First-principles data

| crystal | system | theory | remark | change in the ferromagnetic slab's spin moment on coating [μB per molecule] |
|---|---|---|---|---|
| bare Co(0001) | ordered monolayer of the phosphonic acid C6H7O3P (R-PO(OH)2 → RPO3* + H2, R = phenyl), 3.17 molecules per nm², 1 per cell | rev-vdW-DF2 | not checked against measurements; uncertain by about 0.2 μB | 0.3 |